First-principles data

According to Stillinger-Weber (force field), Cd5STe3Se in P1, triclinic has a vt (polycrystal) of 2.071 km s⁻¹ and an elastic Debye temperature θD of 219.4 K.

At the PBEsol level, Sr4SeTe3 in Cmmm, orthorhombic shows a vt (polycrystal) of 2.184 km s⁻¹ and an elastic Debye temperature θD of 221.7 K.

At the PBEsol level, InAl3Sb4 in P-4m2, tetragonal shows a vt (polycrystal) of 2.391 km s⁻¹ and an elastic Debye temperature θD of 253.6 K.

At the MACE-MPA-0 (machine-learned potential) level, Sc6N3S2O in C2/m shows a vt (polycrystal) of 4.878 km s⁻¹ and an elastic Debye temperature θD of 679.8 K.